| Crystal | Case | Theory | Remark | Result |
|---|---|---|---|---|
| the aqueous cleavage of the Ge-O bond of GeH(SiH3)2-OH (a cluster model of SiGe) by H3PO4 | 3 further explicit waters, etchant at 1 mol/L, associative path | ωB97M-V/SMD//B3LYP-D4 | this method missed its lab check | ΔE_elec of the reactant complex vs. separated reactants -44.3 kJ/mol; E_el(TS1) − E_el(separated reactants) for Ge–O bond formation with H transfer -15.2 kJ/mol; electronic energy of INT (adduct) relative to infinitely separated reactants -50.1 kJ/mol; ΔE_elec of the product complex vs. separated reactants -66.2 kJ/mol |
| acid hydrolysis of the Si–O bond in the SiGe cluster model Si(GeH3)3-OH by aqueous H3O⁺ | 3 additional explicit H₂O, etchant at 1 mol L⁻¹, associative reaction path | ωB97M-V/SMD//B3LYP-D4 | this method missed its lab check; probably too high, as the hydronium must stay beside the bond | ΔE_elec of the reactant complex vs. separated reactants -38.9 kJ/mol; E_el(TS1) − E_el(separated reactants) for Si–O bond formation with H transfer -4.2 kJ/mol; electronic energy of INT (adduct) relative to infinitely separated reactants -4.9 kJ/mol; electronic energy of TS2 (Si-O bond cleavage and H transfer) relative to the separated reactants -2.9 kJ/mol; ΔE_elec of the product complex vs. separated reactants -39.0 kJ/mol |
| reaction of H2PO4⁻ with the SiGe oxide model cluster Si(OH)3-OGe(OH)3 in water that breaks the Si–O bond | 3 additional explicit H₂O, etchant at 1 mol L⁻¹, associative reaction path | ωB97M-V/SMD//B3LYP-D4 | this method missed its lab check | ΔE_elec of the reactant complex vs. separated reactants -80.3 kJ/mol; electronic energy ΔE of the first TS (formation of the silicon-oxygen bond) with the isolated reactants as zero -54.6 kJ/mol; electronic energy of INT (adduct) relative to infinitely separated reactants -65.8 kJ/mol; electronic energy of TS2 (Si–O bond cleavage and 2 H transfers) relative to separated reactants -21.7 kJ/mol; ΔE_elec of the product complex vs. separated reactants -69.3 kJ/mol |
| the aqueous cleavage of the Ge-Si bond of Ge(SiH3)(OH)2-SiH3 (a cluster model of SiGe) by water | 2 further explicit waters, in pure water, direct path with no adduct | ωB97M-V/SMD//B3LYP-D4 | this method missed its lab check | ΔE_elec of the reactant complex vs. separated reactants -38.4 kJ/mol; electronic energy of TS1 relative to separated reactants, Ge–O forming and Ge–Si breaking 115.4 kJ/mol; electronic energy of the intermediate (bond cleaved, new group on the center) relative to the separated reactants 113.7 kJ/mol; electronic energy change from the isolated reactants to transition state 2 (2 transfers of hydrogen) 115.9 kJ/mol; ΔE_elec of the product complex vs. separated reactants -54.5 kJ/mol |